HSE06 predicts that the (010) surface of monoclinic ZrO2 (P21/c) (5.2 Å film) (remark: doubtful: the cell's symmetry or starting geometry may have kept it from a lower structure) has a VBM depth below vacuum of 4.7 eV.

revPBE predicts that ordered Si₀.₅Ge₀.₂₅Sn₀.₂₅ (11-20) (#160) (6.1 Å film, hydrogen-capped) has a VBM depth below vacuum of 4.7 eV.